Calculated properties

formula  case  theory  VBM depth below vacuum [eV]
HAlO2  freestanding sheet, ΔL/L_0 = +2.4% along the in-plane direction orthogonal to a shortest lattice vector, other dimensions clamped  PBE  5.80
CrPS4  freestanding sheet  PBEsol  5.65